Calculated properties

SrTiO3 (perovskite, 8 f.u. cell, 4 Ca in place of Sr), one quasi-random cell, (001) film clamped to the lattice of SrRuO3, space group Pm / r2SCAN+rVV10 (remark: not checked against measurements; the perovskite cell's tilts and polarity may come from its cation order; for one orientation of the dopants) / energy of the strained cell relative to the stress-free cell: 9.5 meV per formula unit
rutile TiO2, (111) film strained 50% of the way to the lattice of SnO2, space group Cc / LDA (remark: not checked against measurements) / energy of the strained cell relative to the stress-free cell: 49.4 meV per formula unit / mean in-plane stress (positive for tension): 8.9 GPa / in-plane film strain due to the basal lattice mismatch (positive if tensile): 1.90 % / in-plane strain imposed via lattice parameter c (positive = tensile): 4.67 %
rutile cell of 8 TiO2 formula units in which hafnium replaces 1 of the titanium atoms, (101) film clamped to the lattice of RuO2, space group P-1 / r2SCAN+rVV10 (remark: not checked against measurements; for one orientation of the dopants) / energy of the strained cell relative to the stress-free cell: 36.1 meV per formula unit / mean in-plane stress (positive for tension): -8.4 GPa / in-plane film strain due to the basal lattice mismatch (positive if tensile): -3.35 % / in-plane strain imposed via lattice parameter c (positive = tensile): 4.00 %
SrTiO3 (perovskite, 8 f.u. cell, 4 Ca in place of Sr), one quasi-random cell, (001) film at -1% biaxial strain, space group Pm / r2SCAN+rVV10 (remark: not checked against measurements; the perovskite cell's tilts and polarity may come from its cation order; for one orientation of the dopants) / energy of the strained cell relative to the stress-free cell: 14.8 meV per formula unit